{"compound": "Hf2 Si4 Ti1 W1", "space_group": "Pmm2", "method": "HSE06 hybrid DFT", "formation energy [eV per atom]": -0.32}